Simulation summary

* α-quartz GeO2 (P3121), Fe migration by the interstitial mechanism, path: the lowest for long-range travel along one line, charge +3: r2SCAN meta-GGA (remark: the supercell may bias an open shell's anisotropy; not checked against measurements) activation energy for migration under hydrostatic strain, volume change -1.5% 0.402 eV, activation energy for migration under hydrostatic strain, volume change +1.5% 0.375 eV, Em at -2% biaxial (001) in-plane strain 0.459 eV, Em at +2% biaxial (001) in-plane strain 0.282 eV, Em under [100] uniaxial stress at -1% strain (most favourable orientation) 0.392 eV, Em under [100] uniaxial stress at +1% strain (most favourable orientation) 0.365 eV
* F on O's site in amorphous In-Ga-Zn oxide (In:Ga:Zn = 1:2:1), at an O site originally bonded to Ga at 1.95 Å, Ga at 1.98 Å, Zn at 2.03 Å, In at 2.16 Å: HISS (remark: a learned potential made the glass; not checked against measurements; one site in one model; one of its charges may have a lower form; the ion has left its site, so it's more like an interstitial near a neutral vacancy) Ec − ε(+/−) -0.61 eV
* GaSb (gallium antimonide), Zn interstitial defect, charge state 0, 1×10²⁰ defects per cm³: PBEsol (partly with r2SCAN force constants) + T-matrix and Boltzmann transport (remark: the same calculation in r2SCAN missed its lab check; from a small supercell, whose images affect the defect strongly; the host's gap nearly or wholly closes in this functional) mean phonon relaxation rate due to defect scattering at 0.5 THz 0.17 ns⁻¹, mean phonon relaxation rate due to defect scattering at 1 THz 15 ns⁻¹, mean phonon relaxation rate due to defect scattering at 1.5 THz 59 ns⁻¹, mean phonon relaxation rate due to defect scattering at 2 THz 43 ns⁻¹, mean phonon relaxation rate due to defect scattering at 3 THz 68 ns⁻¹
* non-crystalline InGaZnO₄, Zn atom (bonded to 4 O; 3.84 Å from the defect) at an O vacancy (charge +2; the missing O was bonded to 1 In, 1 Ga and 2 Zn; nearest metals Zn at 2.2 Å, Zn at 2.4 Å, Ga at 2.5 Å, In at 2.6 Å and Ga at 3.5 Å): r2SCAN meta-GGA (remark: not checked against measurements; a learned potential made the glass; without the cell's charged background, about 0.2 eV higher per unit of positive charge; with the core hole its sign may differ) Zn 1s binding energy shift in the initial-state approximation, relative to the Zn mean in the pristine film 0.05 eV, initial-state zinc 1s core-electron binding energy minus that of the same atom without the defect 0.01 eV
* amorphous InGaO_x (In/Ga = 1/2), O atom (neighbours Ga at 1.82 Å (which has 4 O), Ga at 1.84 Å (4 O); 3.78 Å from the defect) at an O vacancy (charge 0; the missing O was bonded to 2 In and 1 Ga; nearest metals In at 1.6 Å, Ga at 1.8 Å, In at 2.7 Å, Ga at 3.0 Å and Ga at 3.3 Å), spectrum broadened by 1 eV, photon energies calibrated using the experimental ZnO peak: r2SCAN with a full core hole (remark: such values missed their lab check; a learned potential made the glass) X-ray absorption onset E_onset at the O K edge (0.25 Mb criterion) 531.90 eV, intensity-weighted mean energy of the O K-edge absorption (528–548 eV) 538.22 eV, position of the 1st of 3 absorption peaks at the O K edge 533.6 eV, energy position of oxygen K-edge XANES peak 2 of 3 535.5 eV, energy of the 3rd of 3 absorption maxima at the oxygen K edge 542.9 eV
* tetragonal CuAl₂ intermetallic (I4/mcm, no. 140), Ag randomly substituted for Al, c = 6.2/100 per lattice site, or 9% relative to Al sites only: r2SCAN on PBEsol geometries rough proportion of the projected density of states (PDOS) at the Fermi energy due to copper 51 %, rough proportion of the projected density of states (PDOS) at the Fermi energy due to aluminum 39 %, rough proportion of the projected density of states (PDOS) at the Fermi energy due to silver 9 %
* perovskite SrHfO₃ supercell of 8 formula units with 1 Hf replaced by Mg and another 1 by W, minimum-energy arrangement found, unstressed, SG P1̄, axes of the pseudocubic cell labeled a ≤ b ≤ c, single domain, T = 0 K, fixed strain: DFT-LDA (remark: the same calculation in r2SCAN+rVV10 missed its lab check) average static permittivity ⟨εs⟩ 33.2, zero-frequency relative permittivity along a 36.4, static dielectric tensor component εbb 34.3, c-axis static dielectric constant 28.9
* GaN (gallium nitride), Be-for-Ga substitution complexed with a P-for-N substitution, global-minimum configuration found for each charge state: r2SCAN meta-GGA (remark: not checked against measurements) lowest principal elastic dipole moment at charge -1 and EF = Ev (positive sign: defect expands the lattice) 5.9 eV, elastic dipole tensor, middle principal component, q = -1, EF at VBM, positive if the defect expands the lattice 8.3 eV, maximum principal elastic dipole, charge -1, EF − E_VBM = 0 (positive for expansion) 11.0 eV
* wurtzite AlN (P63mc), Ge on Al's site next to Ti on Al's site, charge +1, spin 1/2, about Cs symmetry, nucleus: Ge with 4 N at 1.86 to 1.89 Å, part of the defect, 3.24 Å from the atom with the most spin: DD-PBE0 on HSE06 geometries germanium-73 quadrupole coupling constant (QCC) 10.1 MHz, net unpaired spin inside the atomic Voronoi polyhedron 0.011 electrons
* clean m-ZrO₂(1̄11), Cl atom (bonded to Ti, and to Zr of the surface; one of 3 alike) of intact adsorbed TiCl4, adsorbed at a surface density of 0.75 × 10¹⁴ per cm²: HSE06 ΔSCF on r2SCAN+rVV10 geometries (remark: not checked against measurements) EB(Cl 2p3/2) − EB(Cl 2p3/2, Cl bonded to Ti in TiCl₄ gas) -1.95 eV
* monoclinic Ga₂O₃, Ca-for-Ga substitution complexed with a Zn-for-Ga substitution, charge -1, spin 1/2, on the Ga site with 4 O at a mean 1.84 Å and the Ga site with 6 O at a mean 2.00 Å, about C1 symmetry, nucleus: Ga with 4 O at 1.83 to 1.87 Å, 3.38 Å from the atom with the most spin: HSE06 hybrid DFT e²qQ/h for ⁶⁹Ga -18.1 MHz, asymmetry parameter η 0.50, net unpaired spin inside the atomic Voronoi polyhedron -0.002 electrons, spin-up minus spin-down s occupation in the atom's PAW sphere -0.001 electrons, p-projected spin magnetization within the atom's PAW sphere -0.002 electrons, d-projected spin magnetization within the atom's PAW sphere 0.001 electrons
* (0001) face of beta-Si₃N₄ carrying 6.0 NH₂ sites and 6.0 NH sites per nm², band of the Si-N stretch of NH2 bonded to Si (3 modes per cell) at the reacting site before the step N-H* + Ru(EtCp)(dmpd) → N-Ru(EtCp)* + Hdmpd (dmpd = 2,4-dimethylpentadienyl), simulation cell of 1.5 nm²: r2SCAN+rVV10 (remark: such values missed their lab check in r2SCAN+rVV10) intensity-weighted band centre (harmonic) 836 cm⁻¹, ω_harm (D in place of H) 795 cm⁻¹
* pristine TiN(100), surface Ti atom (bonded to 5 N, and to C of the adsorbate; level with the adsorbate-free surface's top heavy atom; one of 2 alike) beside reacted NiCp2 (split into C5H5Ni (on N) and C5H5 (on Ti)), adsorbed at a surface density of 0.86 × 10¹⁴ per cm²: r2SCAN on r2SCAN+rVV10 geometries (remark: other products may be lower) atoms-in-molecules (AIM) charge on Ti in the ground state 1.86 e, atoms-in-molecules (AIM) charge on Ti with the core vacancy present and its charge counted 1.48 e
* zircon-type ZrSiO₄, Zr vacancy, total magnetic moment 0 μB for q = 0 and 1 μB for q = -1, metastable configuration at q = -1: HSE06 + one-dimensional multiphonon theory (remark: a lower electronic state was found; one charge is never the lowest (negative U); the carrier changes its orbital on the way; near or past the s-wave limit, so it only shows fast capture; such values missed their lab check badly, and real capture can be far faster) direct multiphonon hole capture cross-section at 300 K, charge state -1 3.1e-13 cm², direct multiphonon hole capture cross-section at 150 K, charge state -1 6.6e-13 cm², direct multiphonon hole capture cross-section at 450 K, charge state -1 1.9e-13 cm², Cp (300 K, direct multiphonon capture, defect charge q = -1 before capture) 1.9e-06 cm³/s, apparent activation energy Eσ for hole capture at charge -1, from the cross-section near 300 K -0.03 eV
* alpha-Al₂O₃, Y-for-Al substitution complexed with a native O interstitial, charge +1, spin 1/2, about C1 symmetry, nucleus: O with 3 Al at 1.85 to 1.98 Å and 1 Y at 2.31 Å, 3.34 Å from the atom with the most spin: HSE06 hybrid DFT ¹⁷O HFC principal value Aii (lowest in magnitude) -4.25 MHz, principal component of A(¹⁷O) with the second-largest magnitude -4.32 MHz, largest-magnitude principal value of the ¹⁷O hyperfine tensor -29.0 MHz, core spin-polarisation contribution to A_iso(¹⁷O) 6.64 MHz
* cubic Y₂O₃ (Ia3̄, no. 206), F-for-O substitution complexed with a Hf-for-Y substitution, charge -2, spin 1, on the Y site with 6 O at a mean 2.28 Å, about C1 symmetry, nucleus: Y with 5 O at 2.23 to 2.38 Å, with the most spin: PBEsol on HSE06 geometries (remark: hardly checked against measurements for such a metal; the orbital term is left out, and may be large; the isotropic part lacks core polarization) A_iso(⁸⁹Y) -19.9 MHz, anisotropic ⁸⁹Y hyperfine parameter b (A∥ = a + 2b) -1.92 MHz